DFT results

HfTa3In8 (I4/mmm, #139)
functional: r2SCAN
remark: doubtful
mixing energy relative to HfIn2 and TaIn2 in the P4/mmm structure: -2.844 meV atom⁻¹